Calculated properties

At the DD-RSH-CAM level, Nb2LuLaO8 (I-4) shows a calculated bandgap energy of 6.97 eV.
According to HSE06, TiHfSi (I4/mmm) has a calculated bandgap energy of 0.00 eV.